First-principles data

With PET-MAD-S 1.6+D3(BJ) (machine-learned potential), we obtain for Cs2NaLiGe2F12 (space group C2, no. 5) an E_form of -3.0 eV/atom.
Calculations on La6Rh10Pt2Ga3As9 (space group C2, no. 5) (near configuration) with optB88-vdW yield an electronic DOS in a window of about ±0.4 eV centered on the Fermi energy of 0.606 states/eV per atom.